Computed values

| Formula | Case | Functional | Remark | Result |
|---|---|---|---|---|
| amorphous HfO2 surface bearing 6.7 OH groups per nm² | reaction Mo(CO)6 → Mo(CO)5* + CO, 1.19 nm² cell | r²SCAN+rVV10 | one patch of a glass that a learned potential made | Mo–O separation at the saddle point for the bond that forms 2.86 Å; Mo–C separation at the saddle point for the bond that breaks 2.66 Å; lower bound on ν_imag of the transition state 140 cm⁻¹; zero-point energy difference between the transition state and the separated reactants -0.01 eV |
| bare Ru(0001) | reaction [C5H6O2]H* + RuCpEt(CO)2 → [C5H6O2]Ru(C5H5)(CO)2* + C2H6 (RuCpEt(CO)2 = dicarbonyl(cyclopentadienyl)(ethyl)ruthenium) at a full inhibitor layer of acetylacetone (enol) (bound by Hacac → C5H7O2* + ½ H2; 2.5 per nm²), 1.57 nm² cell | r²SCAN+rVV10 | not checked against measurements | apparent activation energy relative to the separated reactants 1.28 eV; activation energy from the adsorbed state 2.09 eV; final-state energy with products adsorbed, relative to reactants at infinite separation -0.01 eV |